DFT results

RPBE gives Pb substituting for Ga in alpha-Ga2O3 (R-3c) (1 in 16) a computed widest gap in the density of states around E$_F$ of 1.476 eV and a computed energy of the lowest unoccupied state relative to the highest occupied state of 0.000 eV. Measurements on undoped Ga2O3 (α, corundum, R-3c) find a band gap of 5.1 eV.
DFT (PBEsol) predicts that HfSiO$_4$ (010) (Cmmm) (6.5 Å film) has a VBM depth below vacuum of 7.37 eV.
DFT (PBEsol) predicts that the (111) surface of FeIr3 (Pm-3m) (8.7 Å film) (remark: doubtful) has a DOS near E$_F$ (about ±0.2 eV) of 1.298 states/eV per atom.
HSE06 hybrid DFT predicts that K2NaLiAu4S4 (Imm2) has a computed E$_{gap}$ of 3.17 eV.